Compound & Space group & Case & Theory & Remark & Result \\
\hline
HfO$_{2}$:(Mg,Nb) in the polar Pca2₁ phase, on 6.25% and 12.5% of cation sites respectively & - & stress-free, one quasi-random Hf26Nb4Mg2O64 cell & r²SCAN+rVV10 & - & theoretical density 9.642 g cm⁻³; effective phonon frequency of the polar modes 303 cm-1 \\
MoO$_{2}$Br$_{2}$* dissociation to MoO$_{2}$Br* + Br* over Si-precovered, Si-terminated tetragonal MoSi$_{2}$(112) (16.9 adatoms/nm²) & - & 1.24 nm² cell & rev-vdW-DF2 & the layer has a lower arrangement that the search missed; the surface itself rearranges; counts from the reactant's rearranged layer; the top may be too high, as its layer is in a higher form than the reactant's & TS Mo···Br distance (bond cleavage) 3.33 angstrom; ν$_{imag}$ of the transition state (magnitude, slab frozen) 16 cm-1; net adsorbate charge at the transition state from Bader analysis -1.51 e; ZPE(TS) − ZPE(reactant state) -0.01 eV \\
formation of neutral [Pt(NO$_{3}$)(OH)(H$_{2}$O)$_{2}$] and H⁺ from the [Pt(NO$_{3}$)(H$_{2}$O)$_{3}$]⁺ cation in water & - & ligand, in any protonation state: nitrate & r²SCAN-D4/SMD//B3LYP-D4 with 12 explicit outer waters & the same calculation in ωB97M-V/SMD missed its lab check; the method's mean absolute error on like measurements is 2.6 log units & dissociation constant (pKa, 25 °C) -0.9 \\
wurtzite AlN co-doped with In (16.7% of cation sites) and La (16.7% of cation sites) & - & stress-free, one quasi-random Al32In8La8N48 cell & DFT (r2SCAN) & not checked against measurements & unit-cell dimension a 3.318 angstrom; cell parameter c 5.313 angstrom \\
single platinum adatom at the B-type step edge, with its triangular microfacet, on titanium (0001) & - & - & DFT (PBEsol) & the same calculation in r2SCAN+rVV10 missed its lab check on barriers; the program warned about an electronic state & terrace migration energy for hopping, upper terrace 0.222 eV; ES barrier for descent by hopping, E$_{saddle}$(step) − E$_{saddle}$(terrace) 1.353 eV; ESB for descent by exchange (descent transition state relative to terrace transition state) 0.125 eV \\
diamond cubic Si & Fd-3m & Ge on Si's site next to Pt on Si's site, net spin 0 μB at charge +2 and 1 μB at charge +1 & HISS & the pair isn't bound at some charges; such values missed their lab check & vertical transition energy for radiative electron capture, initial charge state +2 1.12 eV; vertical optical transition energy for hole ionization at q = +2 0.30 eV \\
Si0.5Ge0.5(100)-(2×1), with one H on each dimer atom, then modified (added O: 13.1 per nm²) & - & recoil ejection of SiO2(OH)2 from the surface, kick along the outward normal to the group SiO2(OH)2 as a whole with ligands that it shared with its neighbours, which has 1 O-Ge and 1 O-Si bonds to the surface and whose Si lies 1.80 Å below the highest atom, 1.22 nm² cell at 0 K & RPBE on r²SCAN geometries & not checked against measurements & energy to remove a neutral SiO$_{2}$(OH)$_{2}$ fragment to infinity without any relaxation 9.04 eV \\
amorphous indium gallium oxide with an atomic In:Ga ratio of 1:1 & - & O atom (neighbours Ga at 1.77 Å (which has 4 O), Ga at 1.79 Å (4 O)), defect-free, quenched sample 8, 1 eV broadening, energy scale calibrated to ZnO's measured peak & r²SCAN with a full core hole & not checked against measurements; a learned potential made the glass & cross section at the 1st of 2 maxima in the O K-edge NEXAFS spectrum 0.89 Mb; peak absorption cross section at the oxygen K edge (2nd peak out of 2) 0.68 Mb \\